unsupported (010) nanosheet comprising 6 cationic layers of orthorhombic Pca21-HfO2, c-axis polarization, 1 NH3 added to each side of the slab, in-plane cell area 26 Å² by r2SCAN+rVV10 (remark: not checked against measurements; the bare film is only metastable) -> energy change from the bare film (per NH3 taken up, negative if favorable) -1.772 eV
unsupported (101) nanosheet comprising 6 cationic layers of orthorhombic Pca21-Hf0.5Zr0.5O2, polarization along the c axis, alternating Hf/Zr layers, OH⁻ added to the positive side and H⁺ to the negative side, 1 of each per 37 Å² surface cell by PBEsol on r2SCAN+rVV10 geometries (remark: not checked against measurements; the bare film is only metastable) -> energy change from the bare film (per pair of charges put on the faces, taking up H2O, negative if favorable) -2.767 eV
unsupported (001) nanosheet comprising 6 cationic layers of orthorhombic Pca21-ZrO2, polar c axis, 2 H2O adsorbed on each surface per 27 Å² cell, surfaces labeled by the as-cut polarization by one-shot HSE06 on r2SCAN+rVV10 orbitals and geometries (remark: the same calculation in r2SCAN+rVV10 missed its lab check; the film left that phase as it relaxed, and what it became depends on the search; rough, as the bare film leaves this phase) -> energy change from the bare film (per H2O taken up, negative if favorable) -1.196 eV